tetragonal NiZrSc (space group P4/mbm, No. 127), compare: structure | PBEsol against the same structure relaxed again | ΔE (PBEsol) with respect to the trial's reported lower-lying structure: 67 meV/atom
hexagonal Ta₂TiCsS₆ (space group P6₃/mcm, No. 193), (112̄3) slab | r²SCAN | specific surface energy: 0.33 J/m^2
orthorhombic Sn₂GeS₃ (space group Pnma, No. 62) | HSE06 | calculated bandgap energy: 1.07 eV
orthorhombic Tl₅Rh₆Ta (space group Cmmm, No. 65) | r²SCAN | net spin moment: 0.00 μ_B/atom
MgCuGa2 (space group Pnma) | r²SCAN | volume: 16.2 Å³ per atom
Ga2BAs3 (space group Cmc21), (100) surface | r²SCAN | specific surface energy: 0.69 J/m^2
triclinic Zn₁₁SiTe₈Se₄ (space group P1, No. 1) | r2SCAN+rVV10 | volume: 26.3 Å³ per atom
orthorhombic NiAgO₂ (space group Pmmn, No. 59), (001) slab | r²SCAN | E_vac − E_F: 4.41 eV
tetragonal La₂PbSb₂Te₃ (space group P4/nmm, No. 129), (001) slab | r2SCAN+rVV10 | specific surface energy: 0.34 J/m^2
orthorhombic AlRh₂Ba₂ (space group Immm, No. 71) | r²SCAN | mass per unit volume: 6.57 g/cm^3 | energy relative to competing phases: 159 meV/atom | cohesion energy: 4.15 eV atom⁻¹ | density of states at the Fermi level: 0.48 per eV per atom
cubic Ir₆Ca₄O₁₉ (space group I23, No. 197) | r²SCAN | enthalpy of formation: -1.52 eV atom⁻¹
Li12Mg3Hf2Zr7N18 (space group C2/m) | r²SCAN | calculated bandgap energy: 1.90 eV